DFT results

PBE+rVV10L gives a free-standing 2D crystal of Bi4TeS5 (remark: doubtful: it includes the strain energy of another functional's geometry) an E_mix (reference: Bi2Te3 and Bi2S3 sheets of the same type) of 49.01 meV per atom.